Simulation summary

C8H15N3O2S (P-1)
functional: r2SCAN+rVV10 shifted to the HSE06 gap
E_onset (direct absorption, α = 1/μm): 4.19 eV
calculated excess of the optical onset over the energy gap: 0.03 eV
E_onset (direct absorption, α = 10/μm): 4.29 eV
α_dir(589 nm): 0.00 per μm
photovoltaic efficiency limit of a 0.5 μm film from direct optical transitions: 0.0 %

TaNb6Ir (Pm-3)
functional: DFT (r2SCAN)
average Bader volume of Ta: 20.2 Å³
average Bader volume of Nb: 16.2 Å³
average Bader volume of Ir: 24.4 Å³

rhombohedral sodium magnesium uranium nitride Na₄MgU₃N₈ (R3̄m)
functional: hybrid DFT (HSE06)
calculated energy gap including spin-orbit interaction: 2.21 eV

hexagonal lithium magnesium ruthenium hydride LiMg₂RuH₇ (P6₃/mmc)
functional: DFT (r2SCAN)
unsigned quadrupole coupling constant (QCC) of Mg: 2.39 MHz
highest ν_NQR(Mg): 0.718 MHz
electric field gradient (EFG) Vzz at ruthenium nuclei: 0.07 ×10²¹ V/m²
asymmetry parameter of the electric field gradient at Ru: 0.00
unsigned quadrupole coupling constant (QCC) of Ru: 0.776 MHz
highest ν_NQR(Ru): 0.233 MHz

orthorhombic intermetallic Y₂ZnAl₂ (Immm)
functional: DFT (r2SCAN)
reflectance at 450 nm: 44 %
reflectance at 550 nm: 51 %
reflectance at 633 nm: 56 %
reflectance at 650 nm: 56 %

Y3Si5ON9 (Pbcm)
functional: DFT (r2SCAN)
formation energy from the elements: -1.76 eV atom⁻¹

YMgPd5As2 (P4/mmm)
functional: DFT (r2SCAN)
remark: metallic, and in good metals electrons carry most of the heat
B/G ratio: 3.74
longitudinal sound velocity vL: 4.49 km s⁻¹
shear wave velocity: 2.00 km s⁻¹
average sound speed v_avg: 2.25 km s⁻¹
characteristic Debye temperature Θ: 261 K
minimum lattice thermal conductivity κ_min: 0.72 W m-1 K-1

orthorhombic barium silver fluoride BaAgF₄ (Cmcm)
functional: DFT (r2SCAN)
unscreened Drude plasma energy: 1.99 eV
minimum unscreened plasma energy over polarizations: 0.07 eV
first (lowest) plasmon energy: 1.90 eV
interband absorption onset energy: 0.61 eV
width of the transparency window above the plasmon: 7.27 eV
localised surface plasmon Q factor (−ε1/ε2) for 633 nm light: 3.2

trigonal Cd₅MgAs₂Cl₆ (P3̄m1)
functional: hybrid DFT (HSE06)
calculated smallest direct band-gap energy Eg,dir: 2.82 eV
calculated energy gap including spin-orbit interaction: 2.69 eV

hexagonal barium nickel gold arsenide Ba₂NiAuAs₂ (P6̄m2)
functional: r2SCAN+rVV10
reflectance at 450 nm: 30 %
reflectance at 550 nm: 36 %
reflectance at 633 nm: 41 %
reflectance at 650 nm: 42 %

C30H20Co2N6O8 (P-1)
functional: r2SCAN+rVV10
electric field gradient (EFG) Vzz at cobalt nuclei: 10.9 ×10²¹ V/m²
asymmetry parameter of the electric field gradient at Co: 0.85
unsigned quadrupole coupling constant (QCC) of Co: 111 MHz
highest ν_NQR(Co): 22.0 MHz

CaCu5-type LaCo5 (P6/mmm)
functional: DFT (r2SCAN)
average Bader volume of La: 19.7 Å³
average Bader volume of Co: 13.7 Å³

monoclinic lanthanum manganese oxide La₂MnO₅ (P2₁/c)
functional: r2SCAN+U
occupation n_2p per O atom: 4.8
occupied O 2p band centre relative to the VBM: -1.96 eV

Cs3Li2I5 (Imm2)
functional: r2SCAN+rVV10
mh* (∥ c): 0.87 m_e
effective mass of holes in the a direction: 1.7 m_e
b-axis hole effective mass: 6.4 m_e

Mg8AgAl2 (Immm)
functional: DFT (r2SCAN)
DOS at EF: 0.32 per eV per atom

Na2CeNpCl8 (P-1)
functional: r2SCAN+U
E above hull: 61 meV/atom
theoretical density: 3.29 g/cm^3

CH4O2N2 (P212121)
functional: r2SCAN+rVV10
VB1–VB2 splitting: 0.00 eV

hexagonal intermetallic ScHfPt₄In₂ (P6̄m2)
functional: DFT (r2SCAN)
ε2 at 3 eV excluding the intraband (Drude) term: 15
ε2 at 5 eV excluding the intraband (Drude) term: 8.2

orthorhombic rubidium erbium zinc telluride RbErZnTe₃ (Cmcm)
functional: r2SCAN+rVV10
stiffness coefficient c11: 62.7 GPa
stiffness coefficient c12: 14.2 GPa
stiffness coefficient c13: 9.6 GPa
stiffness coefficient c22: 28.9 GPa
stiffness coefficient c23: 10.2 GPa
stiffness coefficient c33: 71.8 GPa

hexagonal scandium nickel silicide ScNi₆Si₄ (P6̄m2)
functional: DFT (r2SCAN)
electric field gradient (EFG) Vzz at scandium nuclei: -2.26 ×10²¹ V/m²
asymmetry parameter of the electric field gradient at Sc: 0.00
unsigned quadrupole coupling constant (QCC) of Sc: 12.0 MHz
highest ν_NQR(Sc): 2.58 MHz

PtCuZn (P3m1)
functional: DFT (r2SCAN)
ε2 at 3 eV excluding the intraband (Drude) term: 8.6
ε2 at 5 eV excluding the intraband (Drude) term: 7.1

orthorhombic intermetallic EuMgPd (Pnma)
functional: DFT (r2SCAN)
unscreened plasma frequency: 3.52 eV
root-mean-square Fermi velocity: 4.39 ×10⁵ m/s
interconnect figure of merit ρλ: 19.3 ×10⁻¹⁶ Ω m²
min. plasma freq.: 2.98 eV
highest plasma frequency ωp in any direction: 3.91 eV
ρ0λ along the best axis: 15.6 ×10⁻¹⁶ Ω m²

orthorhombic SnCuLaSeS₂ (Cmcm)
functional: DFT (r2SCAN)
bulk modulus: 45.1 GPa

YSc4Sb5 (Immm)
functional: r2SCAN+rVV10
unscreened plasma frequency: 2.60 eV
root-mean-square Fermi velocity: 6.96 ×10⁵ m/s
interconnect figure of merit ρλ: 51.6 ×10⁻¹⁶ Ω m²
min. plasma freq.: 2.59 eV
highest plasma frequency ωp in any direction: 2.61 eV
ρ0λ along the best axis: 51.3 ×10⁻¹⁶ Ω m²

CuAu4Al3 (I4/mmm)
functional: DFT (r2SCAN)
average Bader volume of Cu: 11.4 Å³
average Bader volume of Au: 23.2 Å³
average Bader volume of Al: 6.7 Å³

monoclinic silver chromium hafnium sulfide AgCrHfS₄ (Cm)
functional: hybrid DFT (HSE06)
calculated band-gap energy: 1.76 eV

tetragonal intermetallic MgZr₄Pd₅ (P4/mmm)
functional: DFT (r2SCAN)
ε2 at 3 eV excluding the intraband (Drude) term: 6.1
ε2 at 5 eV excluding the intraband (Drude) term: 11

tetragonal ordered InTe₀.₅Se₀.₅ (P4mm)
functional: r2SCAN+rVV10
remark: metallic, and in good metals electrons carry most of the heat
PBEsol Wiedemann-Franz electronic thermal conductivity κel at 300 K: 22 W m-1 K-1
B/G ratio: 2.88
longitudinal sound velocity vL: 3.07 km s⁻¹
shear wave velocity: 1.50 km s⁻¹
average sound speed v_avg: 1.68 km s⁻¹
characteristic Debye temperature Θ: 166 K
minimum lattice thermal conductivity κ_min: 0.37 W m-1 K-1

triclinic C₁₀H₁₂N₂O₇ (P1)
functional: r2SCAN+rVV10
VB1–VB2 splitting: 0.05 eV

Sr7CaCo2Fe6O24 (Amm2)
functional: hybrid DFT (HSE06)
calculated band-gap energy: 0.00 eV

tetragonal calcium zinc gallium silicide CaZn₂GaSi (I4̄m2)
functional: DFT (r2SCAN)
reflectance at 450 nm: 55 %
reflectance at 550 nm: 57 %
reflectance at 633 nm: 63 %
reflectance at 650 nm: 63 %

triclinic thallium mercury manganese chloride TlHg₂MnCl₈ (P1̄)
functional: r2SCAN+U+rVV10
average spin moment per Mn atom including induced moments: 4 μ_B